## Mn2IrRh2PtAlGa (No. 24)
PBEsol results
formation energy from the elements: -0.5 eV/atom

## HfSn3S7Se (Cm), Sb substituting for S (site 5 of 7), 1 in 14
PBEsol results
calculated energy separation between the highest filled and lowest empty states: 0.000 eV